Computed values

[r2SCAN] AlSc3O (Pm-3m): shear modulus G = 70 GPa, tensile modulus = 174 GPa